Simulation summary

rVV10 gives wurtzite-derived Mg2SbN3 (remark: doubtful: it includes the strain energy of another functional's geometry) an E_form of -0.5 eV per atom.
GGA-PBEsol gives monoclinic hafnium zirconium titanium oxide (Hf2ZrTiO8) [C2/m] an E_form of -3.5 eV per atom.
MS2 predicts that tetragonal GeC [P-4m2] (remark: doubtful: it relaxed to a cell whose proportions differ from the given one's by over 8%) has a cell volume per atom of 12 A^3/atom.
GGA-PBEsol gives tetragonal Mn-Fe-Ga compound MnFe3Ga4 [P4/mmm] a unit-cell parameter a of 2.858 angstrom, a lattice parameter c of 11.59 angstrom, a volumetric mass density of 8.795 g/cm^3 and an average nearest-neighbour interatomic distance of 2.469 angstrom.
DFT-LDA gives thortveitite-type Mg2As2O7 (+2% axial strain in the [010] direction) a hole effective mass (harmonic mean over directions) of 1.364 m_0.
r²SCAN predicts that trigonal KNaZnCdSbP [P3m1] has a strong optical absorption onset E_onset at 10 μm⁻¹ of 1.775 eV, a reflectance at 589 nm of 32.00 %, an index of refraction n for 589 nm light of 3.534, an optical extinction coefficient at a wavelength of 589 nm of 0.480, an index of refraction n for 193 nm light of 1.198 and an optical extinction coefficient at a wavelength of 193 nm of 1.559.
PET-OMat-S (machine-learned potential) predicts that rhombohedral manganese iron germanide (MnFe3Ge4) [R3] has a cell volume per atom of 13 A^3/atom.
BEEF-vdW gives hexagonal Fe-Pt-Al compound FePtAl [P63/mmc] a cell volume per atom of 14 A^3/atom.
vdW-DF-C09 gives BaCu2O3 [Cmmm] an electronic density of states near the Fermi level (within about 0.2 eV) of 0.299 states/eV per atom.
PET-OMat-S (machine-learned potential) predicts that triclinic Mn-Fe-Co-Ni compound Mn3Fe6Co2Ni4 [P-1] has a cell volume per atom of 11 A^3/atom.
DSH predicts that monoclinic C6H2Cl2O4 [P21/c] (under 3 GPa pressure) has a computed VBM–CBM gap of 2.8 eV.
HSE12s gives La3Sc3P2As3Sb [Cm] an electronic density of states near the Fermi level (within about 0.4 eV) of 0.093 states/eV per atom.
r²SCAN+D3(BJ) predicts that triclinic ordered Cd0.375Hg0.625O [P1] (under 6 GPa pressure) has a longest Cd bond length in the first coordination shell of 2.400 angstrom and a (V − V_0)/V_0 of -5.688 %.
GGA-PBEsol predicts that Cu2HgSnTe4 [I-42m] has a cell volume per atom of 30 A^3/atom.
MS2 gives rhombohedral zinc thallium indium selenide (Zn3TlInSe6) [R3] a computed VBM–CBM gap of 0.8 eV.
r²SCAN gives orthorhombic Ca-La-Ga-Sn compound CaLaGaSn [Amm2] a cell volume per atom of 29 A^3/atom.